First-principles data

Within r2SCAN+rVV10, Y6InAs2Te3 (C2/m, monoclinic) is found to have an unscreened plasma energy of the conduction electrons of 2.80 eV, a minimum unscreened ħω_p over polarizations of 2.39 eV, a lowest-energy plasmon of 15.57 eV, a solar absorptance of an opaque sample of 61 %, a daylight transmission at 10 nm thickness of 52 % and a width of the hyperbolic region of 0.00 eV.
Within DFT-r2SCAN, NpIr2B2C (I4/mmm, tetragonal) is found to have an unscreened plasma energy of the conduction electrons of 4.38 eV, a solar absorptance of an opaque sample of 46 %, a daylight transmission at 10 nm thickness of 25 % and a mean imaginary part of the interband dielectric function from 800 to 2500 nm of 24.
TiSbSe4 (C2/m) was studied in r2SCAN+rVV10, where its unscreened plasma energy of the conduction electrons equals 2.70 eV, its minimum unscreened ħω_p over polarizations equals 1.23 eV, its lowest-energy plasmon equals 7.60 eV, its interband absorption onset energy equals 0.31 eV, its solar absorptance of an opaque sample equals 63 % and its daylight transmission at 10 nm thickness equals 49 %.
Within DFT-r2SCAN, Ba2MgRuO6 (Fm-3m, cubic) is found to have an unscreened plasma energy of the conduction electrons of 1.43 eV, a lowest-energy plasmon of 0.70 eV, a width of the transparency window above the plasmon of 0.73 eV, a solar absorptance of an opaque sample of 76 %, a daylight transmission at 10 nm thickness of 51 % and a mean imaginary part of the interband dielectric function from 800 to 2500 nm of 0.62.